Simulation summary

Calculations on an In atom (bonded to 5 O at 2.03 to 2.50 Å) in reduced-density amorphous InGaZnO₄ (ρ = 5.53 g cm⁻³) (defect-free, quenched sample 6) with r2SCAN with semicore states (remark: such values missed their lab check, which had only other elements; a learned potential made the glass) yield a C_Q(¹¹⁵In) of 319 MHz.
With HSE06 on r2SCAN geometries, we obtain for an In atom (bonded to 6 O; 3.58 Å from the defect) at interstitial H (charge -1; as H on metal; nearest metals Zn at 1.5 Å, Ga at 2.1 Å, In at 2.6 Å, In at 3.2 Å and Ga at 3.5 Å) in amorphous 2:1:1 indium-gallium-zinc oxide (remark: such values missed their lab check, which had only other elements; a learned potential made the glass; usually not the lowest form at this charge; the sign means little, as η is near 1) a C_Q(¹¹⁵In) of 221 MHz.
With HSE06 on r2SCAN geometries, we obtain for an In atom (bonded to 6 O; to 5 O without the defect; 3.56 Å from the defect) at an O vacancy holding one H (charge -1; as H on metal; the missing O was bonded to 3 In; nearest metals In at 1.9 Å, In at 2.2 Å, In at 2.4 Å, In at 2.5 Å and Ga at 3.6 Å) in amorphous 5:1:6 indium-gallium-zinc oxide (remark: such values missed their lab check, which had only other elements; a learned potential made the glass; it may ionize in a larger cell; metals trap two of the electrons, and in HSE06 such forms are almost never as stable as charge +1; includes a lasting rearrangement of the glass) a C_Q(¹¹⁵In) of -132 MHz.
Calculations on an In atom (bonded to 6 O; 3.84 Å from the defect) at an O vacancy holding one H (charge +1; as H on metal; the missing O was bonded to 2 In and 2 Zn; nearest metals Zn at 1.9 Å, In at 2.1 Å, In at 2.9 Å, Zn at 3.1 Å and Ga at 3.1 Å) in amorphous 3:1:2 indium-gallium-zinc oxide with HSE06 on r2SCAN geometries (remark: such values missed their lab check, which had only other elements; a learned potential made the glass) yield a C_Q(¹¹⁵In) of -227 MHz.
With LAK on r2SCAN geometries, we obtain for an In atom (bonded to 6 O; 3.59 Å from the defect) at interstitial H (charge -1; as H on metal; nearest metals Zn at 1.6 Å, Zn at 1.8 Å, In at 2.2 Å, Zn at 2.6 Å and Zn at 3.4 Å) in amorphous In-Zn oxide (In:Zn = 1:3) (remark: such values missed their lab check, which had only other elements; a learned potential made the glass; usually not the lowest form at this charge; includes a lasting rearrangement of the glass) a C_Q(¹¹⁵In) of 124 MHz.
Calculations on an In atom (with a share of the trapped electrons; neighbours O at 2.15, 2.15, 2.22 and 2.28 Å; nearest metal Ga at 2.67 Å; 2.69 Å from the defect) at interstitial H (charge -1; as a hydroxyl; nearest metals Ga at 2.4 Å, In at 2.4 Å, In at 2.7 Å, Ga at 2.9 Å and In at 2.9 Å) in amorphous In-Ga-Zn oxide (In:Ga:Zn = 5:1:3) with LAK on r2SCAN geometries (remark: such values missed their lab check, which had only other elements; a learned potential made the glass; the structure isn't a minimum in HSE06; metals trap two of the electrons, and in HSE06 such forms are almost never as stable as charge +1; includes a lasting rearrangement of the glass) yield a C_Q(¹¹⁵In) of -305 MHz and a quadrupolar asymmetry of 0.55.
Calculations on an In atom (bonded to 5 O; 3.90 Å from the defect) at an O vacancy (charge +2; the missing O was bonded to 3 In; nearest metals In at 2.2 Å, In at 2.3 Å, In at 2.3 Å, In at 3.6 Å and In at 3.6 Å) in indium gallium oxide (amorphous, 3 In per 1 Ga) with LAK on r2SCAN geometries (remark: such values missed their lab check, which had only other elements; a learned potential made the glass; the sign means little, as η is near 1) yield a C_Q(¹¹⁵In) of -163 MHz.
With HSE06 on r2SCAN geometries, we obtain for an In atom (with a share of the trapped electrons; neighbours O at 2.13, 2.15, 2.16 and 2.37 Å; nearest metal Zn at 2.78 Å; 2.76 Å from the defect) at an O vacancy holding one H (charge -1; as H on metal; the missing O was bonded to 2 In and 2 Zn; nearest metals In at 2.1 Å, Zn at 2.2 Å, Zn at 2.3 Å, In at 2.4 Å and In at 2.8 Å) in amorphous In-Ga-Zn oxide (In:Ga:Zn = 4:2:3) (remark: such values missed their lab check, which had only other elements; a learned potential made the glass; it may ionize in a larger cell; metals trap two of the electrons, and in HSE06 such forms are almost never as stable as charge +1) a C_Q(¹¹⁵In) of 313 MHz and a quadrupolar asymmetry of 0.43.